First-principles data

Q: What does LAK give for Cs$_2$CuRhF$_6$ in Fm$\bar{3}$m, No. 225 (remark: doubtful)?
A: The hole eff. mass (directional harmonic avg.) is 1.205 m_e.

Q: What does r2SCAN+D3(BJ) give for SiP2O6F2 in P-3 (-0.75% biaxial strain in the (0001) plane) (remark: doubtful)?
A: The hole eff. mass (directional harmonic avg.) is 2.697 m_e.

Q: What does rVV10 give for C$_{11}$H$_{15}$AuCl$_2$N$_2$O$_2$ in P1, No. 1 (remark: doubtful: the cell isn't fully relaxed)?
A: The hole eff. mass (directional harmonic avg.) is 4.126 m_e.

Q: What does r2SCAN+rVV10 give for R-Nb2O5 in C2/m (-0.75% biaxial strain in the (100) plane)?
A: The hole eff. mass (directional harmonic avg.) is 1.882 m_e, the energy relative to the unstrained structure is 1.186 meV per atom and the average in-plane stress (tensile positive) is -1.881 GPa.

Task: estimate the r2SCAN+rVV10 result for Br in Cmce.
Answer: hole eff. mass (directional harmonic avg.) 2.830 m_e

Task: estimate the GLLB-SC result for C$_6$H$_5$FN$_2$ in P$\bar{1}$, No. 2 (pressure: 4 GPa) (remark: doubtful).
Answer: hole eff. mass (directional harmonic avg.) 4.412 m_e

Task: estimate the HSE06 result for monoclinic AlNbO4 in C2/m (remark: doubtful).
Answer: hole eff. mass (directional harmonic avg.) 2.826 m_e

Task: estimate the LDA result for SnWO$_5$ in C2, No. 5 (+2% axial strain in the [010] direction).
Answer: hole eff. mass (directional harmonic avg.) 3.000 m_e

Task: estimate the PBEsol result for CdBAsO$_5$ in P3$_1$21, No. 152 (remark: doubtful).
Answer: hole eff. mass (directional harmonic avg.) 1.514 m_e

Task: estimate the TM result for CsAlAsH in P3m1, No. 156 ((0001) plane strained biaxially by +1.6%).
Answer: hole eff. mass (directional harmonic avg.) 1.206 m_e, energy relative to the unstrained structure 3.215 meV per atom and average in-plane stress (tensile positive) 1.356 GPa

Q: What does PBEsol give for Li2Ba2SbBi in P-6m2 (+1.5% shear strain between [0001] and [11-20])?
A: The hole eff. mass (directional harmonic avg.) is 0.149 m_e, the energy relative to the unstrained structure is 0.596 meV per atom and the shearing stress is 0.403 GPa.

Q: What does LDA give for InAlSe2 in I-42d?
A: The hole eff. mass (directional harmonic avg.) is 0.415 m_e.

Task: estimate the TASK result for SiSe2 in I-42d (at 6 GPa).
Answer: hole eff. mass (directional harmonic avg.) 0.471 m_e

Q: What does r2SCAN+rVV10 give for C10H8 in P21/c (at 1 GPa)?
A: The hole eff. mass (directional harmonic avg.) is 1.890 m_e.

Task: estimate the PBEsol result for palmierite-type Ba$_3$Nb$_2$O$_8$ ((0001) plane strained biaxially by -0.5%).
Answer: hole eff. mass (directional harmonic avg.) 1.480 m_e, energy relative to the unstrained structure 0.372 meV per atom and average in-plane stress (tensile positive) -0.486 GPa

Task: estimate the WC result for InAlS3 in R3c.
Answer: hole eff. mass (directional harmonic avg.) 0.656 m_e

Task: estimate the HSE06+D3 result for carbon tetrafluoride phase II (pressure: 1 GPa) (remark: doubtful: two programs disagree under rVV10).
Answer: hole eff. mass (directional harmonic avg.) 7.788 m_e

Q: What does vdW-DF-C09 give for CI$_3$F$_3$Si in C2/m, No. 12 (remark: doubtful)?
A: The hole eff. mass (directional harmonic avg.) is 1.708 m_e.

Task: estimate the rVV10 result for C$_{10}$O$_{10}$Tc$_2$ in C2/c, No. 15 (remark: doubtful).
Answer: hole eff. mass (directional harmonic avg.) 4.661 m_e

Task: estimate the mBJ result for CaSbAsO$_6$ in P$\bar{3}$1m, No. 162 (lattice fixed to that of SrSbAsO$_6$) (remark: doubtful).
Answer: hole eff. mass (directional harmonic avg.) 6.346 m_e

Task: estimate the PBEsol result for Ba$_3$Be$_3$As$_2$PH$_3$ in R3, No. 146 ((10$\bar{1}$0) plane strained biaxially by +2.4%) (remark: doubtful: two programs disagree under PBEsol).
Answer: hole eff. mass (directional harmonic avg.) 0.882 m_e and energy relative to the unstrained structure 7.323 meV per atom

Task: estimate the HSE06+D3 result for Ge$_6$H$_{14}$O$_5$ in C2, No. 5 (pressure: 3 GPa) (remark: doubtful).
Answer: hole eff. mass (directional harmonic avg.) 1.519 m_e

Task: estimate the r2SCAN result for MgSnP$_2$O$_8$ in C2/m, No. 12 ((010) plane strained biaxially by +1%) (remark: doubtful).
Answer: hole eff. mass (directional harmonic avg.) 2.062 m_e

Q: What does TASK give for magnesium tin nitride (MgSnN$_2$) in Cm, No. 8 (remark: doubtful)?
A: The hole eff. mass (directional harmonic avg.) is 1.555 m_e.

Q: What does WC give for ScInPbCl6 in P312 (remark: doubtful)?
A: The hole eff. mass (directional harmonic avg.) is 2.085 m_e.

Task: estimate the WC result for Ca4Bi2O in I4/mmm (+1% uniaxial strain along [100]).
Answer: hole eff. mass (directional harmonic avg.) 0.171 m_e, energy relative to the unstrained structure 0.733 meV per atom and stress along the uniaxial loading direction (positive for tension) 0.894 GPa

Task: estimate the rVV10 result for C$_{14}$H$_{12}$N$_2$O$_4$ in P$\bar{1}$, No. 2 ((001) plane strained biaxially by -1.6%) (remark: doubtful: the cell isn't fully relaxed).
Answer: hole eff. mass (directional harmonic avg.) 3.580 m_e, energy relative to the unstrained structure 0.262 meV per atom and average in-plane stress (tensile positive) -0.123 GPa

Q: What does GLLB-SC give for CH$_6$BF$_4$N$_3$ in R3m, No. 160 (pressure: 6 GPa)?
A: The hole eff. mass (directional harmonic avg.) is 2.799 m_e.

Task: estimate the PBEsol result for CsHgInCl$_6$ in P312, No. 149 (remark: doubtful).
Answer: hole eff. mass (directional harmonic avg.) 4.291 m_e

Q: What does r2SCAN give for BI3 in P63/m (at 4 GPa) (remark: doubtful)?
A: The hole eff. mass (directional harmonic avg.) is 0.649 m_e.

Task: estimate the vdW-DF2 result for potassium niobate (KNbO$_3$) in Amm2, No. 38 (pressure: 10 GPa) (remark: doubtful).
Answer: hole eff. mass (directional harmonic avg.) 1.500 m_e

Task: estimate the LDA result for SnPt$_2$Se$_6$ in C2/m, No. 12 (+0.5% axial strain in the [010] direction).
Answer: hole eff. mass (directional harmonic avg.) 0.407 m_e